First-principles data

- NaLiTeO4 in No. 82, under uniaxial strain of +1.6% in the [110] direction: PBEsol+D3(BJ) total energy per atom referenced to zero strain 0.235 meV per atom, σ (uniaxial, tension positive) 0.282 GPa
- Cs2K2Mg4SbAs3 in No. 107, (001) biaxial strain, ε∥ = +1.5%, ε⊥ = 0: PBEsol+D3(BJ) total energy per atom referenced to zero strain 3.092 meV per atom, direction-averaged in-plane stress σip (positive for tension) 1.078 GPa